With PBEsol, we obtain for the (0001) surface plane of trigonal Zn$_6$IrCa$_2$ (P$\bar{3}$m1) (film 6.0 angstroms in thickness) a surface energy σ of 1.0 J/m².